substitutional nitrogen impurity (N_O) in amorphous InGaZnO<sub>4</sub> prepared by melt quenching at 270 K/ps, oxygen site, nearest neighbors in the defect-free cell: Ga 1.88 Å, In 2.08 Å, Zn 2.28 Å, In 2.36 Å by r2SCAN (remark: a learned potential made the glass; not checked against measurements, and a related check on crystals missed; a single hole may be bound too weakly; one site in one model) -> (0/1-) level's depth below the conduction band minimum 0.83 eV, (0/1-) level relative to the valence band maximum 0.65 eV